First-principles data

boron and lutetium co-doped AlN, rocksalt phase, at 16.7% and 16.7% of the cation sites, respectively, zero stress, one Al32B8Lu8N48 special quasirandom structure (SQS)
functional: HSE06 on r2SCAN+rVV10 geometries
remark: the same calculation in r2SCAN+rVV10 missed its lab check
E − Ewz: 323.0 meV per formula unit

Mg-Hf co-doped h-BN-like Al0.75Sc0.25N (4.17% Mg, 4.17% Hf of cation sites), constrained to be planar, zero stress, one Al32Sc12Hf2Mg2N48 special quasirandom structure (SQS)
functional: r2SCAN+rVV10
remark: not checked against measurements
E − Ewz: 80.4 meV per formula unit

zinc blende GaN with Li on 12.5% of the cation sites and Si on 25% of the cation sites, stress-free, one quasi-random Ga30Si12Li6N48 cell
functional: HSE06 on r2SCAN+rVV10 geometries
remark: not checked against measurements
E − Ewz: 49.0 meV per formula unit

Ca-Hf co-doped h-BN-like Al0.75Sc0.25N (8.33% Ca, 8.33% Hf of cation sites), constrained to be planar, zero stress, one Al28Sc12Hf4Ca4N48 special quasirandom structure (SQS)
functional: DFT-LDA
remark: not checked against measurements
E − Ewz: 35.0 meV per formula unit

zinc blende Al0.75Sc0.25N with Zn on 4.17% of the cation sites and Si on 4.17% of the cation sites, stress-free, one quasi-random Al32Sc12Si2Zn2N48 cell
functional: GGA-PBEsol
remark: not checked against measurements
E − Ewz: 94.7 meV per formula unit

layered hexagonal AlN (layers constrained to be planar) with 25% of the cations replaced by Y atoms that fill adjacent basal planes one after another, unstrained Al36Y12N48 supercell
functional: r2SCAN meta-GGA
remark: not checked against measurements
E − Ewz: 322.9 meV per formula unit

layered hexagonal (held flat) AlN with Li on 4.17% of the cation sites and Si on 8.33% of the cation sites, stress-free, one quasi-random Al42Si4Li2N48 cell
functional: HSE06 on r2SCAN+rVV10 geometries
remark: not checked against measurements
E − Ewz: 223.7 meV per formula unit

Na-Al co-doped h-BN-like ZnO (25% Na, 25% Al of cation sites), constrained to be planar, zero stress, one Zn24Na12Al12O48 special quasirandom structure (SQS)
functional: HSE06 on r2SCAN+rVV10 geometries
remark: not checked against measurements
E − Ewz: 67.8 meV per formula unit

boron and lanthanum co-doped AlN, rocksalt phase, at 4.17% and 4.17% of the cation sites, respectively, zero stress, one Al44B2La2N48 special quasirandom structure (SQS)
functional: GGA-PBEsol
remark: the same calculation in r2SCAN+rVV10 missed its lab check
E − Ewz: 322.6 meV per formula unit

indium and gadolinium co-doped AlN, rocksalt phase, at 8.33% and 8.33% of the cation sites, respectively, zero stress, one Al40In4Gd4N48 special quasirandom structure (SQS)
functional: HSE06 on r2SCAN+rVV10 geometries
remark: the same calculation in r2SCAN+rVV10 missed its lab check
E − Ewz: 444.8 meV per formula unit

vacancy-compensated layered hexagonal AlN (buckling fixed at zero, 18.8 cation% Mg, 6.25% of N sites vacant), zero stress, one Al39Mg9N45 special quasirandom structure (SQS)
functional: GGA-PBEsol
remark: not checked against measurements
E − Ewz: 62.8 meV per formula unit

Li-Si co-doped h-BN-like AlN (12.5% Li, 25% Si of cation sites), constrained to be planar, zero stress, one Al30Si12Li6N48 special quasirandom structure (SQS)
functional: HSE06 on r2SCAN+rVV10 geometries
remark: not checked against measurements
E − Ewz: 219.6 meV per formula unit

zinc blende Al0.67Sc0.33N co-doped with 2.08% Mg and 2.08% Si on the cation sites, zero stress, one Al30Sc16SiMgN48 special quasirandom structure (SQS)
functional: DFT-LDA
remark: not checked against measurements
E − Ewz: 103.7 meV per formula unit

Be-Sn co-doped h-BN-like GaN (4.17% Be, 4.17% Sn of cation sites), constrained to be planar, zero stress, one Ga44Be2Sn2N48 special quasirandom structure (SQS)
functional: GGA-PBEsol
remark: not checked against measurements
E − Ewz: 444.9 meV per formula unit

rock salt Al0.75Sc0.25N with As on 2.08% of the anion sites, zero stress, one Al36Sc12N47As special quasirandom structure (SQS)
functional: HSE06 on r2SCAN+rVV10 geometries
remark: the same calculation in r2SCAN+rVV10 missed its lab check
E − Ewz: 230.3 meV per formula unit

beryllium and titanium co-doped AlN, rocksalt phase, at 4.17% and 4.17% of the cation sites, respectively, zero stress, one Al44Be2Ti2N48 special quasirandom structure (SQS)
functional: r2SCAN+rVV10
remark: this method missed its lab check
E − Ewz: 287.9 meV per formula unit

zinc blende GaN doped with 4.17% Dy on the cation sites, zero stress, one Ga46Dy2N48 special quasirandom structure (SQS)
functional: r2SCAN meta-GGA
remark: not checked against measurements
E − Ewz: 20.0 meV per formula unit

calcium and titanium co-doped Al0.67Sc0.33N, rocksalt phase, at 8.33% and 8.33% of the cation sites, respectively, zero stress, one Al24Sc16Ti4Ca4N48 special quasirandom structure (SQS)
functional: r2SCAN meta-GGA
remark: the same calculation in r2SCAN+rVV10 missed its lab check
E − Ewz: 94.3 meV per formula unit

zinc blende Al0.67Sc0.33N with Zn on 8.33% of the cation sites and Si on 8.33% of the cation sites, stress-free, one quasi-random Al24Sc16Si4Zn4N48 cell
functional: r2SCAN meta-GGA
remark: not checked against measurements
E − Ewz: 72.2 meV per formula unit

zinc blende ZnS with Ca on 8.33% of the cation sites, stress-free, one quasi-random Zn44Ca4S48 cell
functional: r2SCAN+rVV10
remark: not checked against measurements
E − Ewz: -1.2 meV per formula unit

zinc blende BeO doped with 25% Zn on the cation sites, zero stress, one Be36Zn12O48 special quasirandom structure (SQS)
functional: r2SCAN meta-GGA
remark: not checked against measurements
E − Ewz: 16.9 meV per formula unit

lithium and phosphorus co-doped AlN, rocksalt phase, at 4.17% and 4.17% of the cation sites, respectively, zero stress, one Al44Li2P2N48 special quasirandom structure (SQS)
functional: DFT-LDA
remark: the same calculation in r2SCAN+rVV10 missed its lab check
E − Ewz: 212.7 meV per formula unit

zinc blende AlN co-doped with 8.33% Sr and 8.33% Ti on the cation sites, zero stress, one Al40Sr4Ti4N48 special quasirandom structure (SQS)
functional: r2SCAN+rVV10
remark: not checked against measurements
E − Ewz: 46.8 meV per formula unit

zinc blende ZnO with Ge on 4.17% of the cation sites and compensating vacancies on 4.17% of the cation sites, stress-free, one quasi-random Zn44Ge2O48 cell
functional: DFT-LDA
remark: not checked against measurements
E − Ewz: 16.3 meV per formula unit